DFT results

We ran r2SCAN+U shifted to the HSE06 gap on triclinic F2Mn2O (P1) and found that its refractive index in the long-wavelength limit is 1.70, its high-frequency dielectric constant is 2.89, its optical constant n at 589 nm is 1.73, its double refraction at long wavelengths is 0.009, its refractive-index anisotropy at 589 nm is 0.010 and its V-number is 30. We ran r2SCAN+rVV10 shifted to the HSE06 gap on MgInAlSe4 (I-4) and found that its photon energy at which the direct absorption coefficient reaches 1 μm⁻¹ is 2.94 eV, its calculated absorption onset relative to the band gap is 0.05 eV, its photon energy at which the direct absorption coefficient reaches 10 μm⁻¹ is 3.62 eV, its direct absorption coefficient at 589 nm is 0.00 per μm and its ideal solar cell efficiency for a 0.5 μm thick absorber with direct absorption only is 5.2 %.